Simulation summary

| formula | symmetry | system | functional | remark | specific surface energy [J/m²] |
|---|---|---|---|---|---|
| InGa2Al2Sb5 | R3m | (11-20) surface, 6.7 Å film | r²SCAN | doubtful: it includes the strain energy of another functional's geometry | 0.6 |
| In₂MoO₆ | P4₂/mnm | (0 0 1) slab, 14.4 Å thin film | r²SCAN | - | 1.4 |
| anti-Ruddlesden–Popper Ca4As2O | I4/mmm | (100) surface, 9.0 Å film | PET-MAD-S 1.6 (machine-learned potential) | - | 1.0 |
| BaTaS₃ | P6₃/mmc | (101̄0) slab, 11.7 Å thin film | PBE | doubtful: it includes the strain energy of another functional's geometry | 0.2 |